DFT results

| Formula | Case | Method | Remark | Result |
|---|---|---|---|---|
| SiH2Cl2* dissociation into SiHCl2* and H* on Si-terminated NbSi2(10-12) with 6.5 preadsorbed Br atoms per nm² | 1.53 nm² cell | r2SCAN+rVV10//rev-vdW-DF2 | the same calculation in rev-vdW-DF2 missed its lab check on clean surfaces' barriers; the surface itself rearranges; an adsorbed state may be short-lived; the layer rearranges into a higher form than its reference, and a lower one may exist | activation energy from the adsorbed reactant 1.31 eV |
| α-cristobalite SiO2(101) with 4.9 single silanols per nm² | reaction O-H* + Al2Me6 → O-Al2Me5* + CH4 (first ligand exchange), 1.63 nm² cell | HSE06-D3(BJ)//r2SCAN+rVV10 | r2SCAN+rVV10 missed its lab check on barriers | barrier height ΔE‡ referenced to the adsorbed reactant state 0.56 eV; relative energy of the TS (separated reactants = 0) -0.19 eV; back-reaction barrier from the surface-bound products 2.48 eV; largest energy rise from any state to any later state along the reaction coordinate, including product desorption 0.56 eV |
| one Ar atom on free-standing monolayer h-BN with a triangular 16-atom hole (ten B and six N) whose 12 rim atoms are replaced by O | the relaxed defect's two sides differ, and one is called the upper | RPBE-D3(0) on r2SCAN+rVV10 geometries | r2SCAN+rVV10 missed its lab check on the few such cases measured | physisorption energy on the upper side, negative if bound -0.078 eV |
| MoF6 adsorbed on the clean AlN(10-10) surface | coverage 1.08 per nm², intact | rev-vdW-DF2//r2SCAN+rVV10 | not checked against measurements; its spin isn't that in which it was relaxed; the gap nearly closes, so it's sensitive to the cell and method; at best metastable, as a reacted form is lower in r2SCAN+rVV10 | ΔE_ads (negative means binding) -2.27 eV |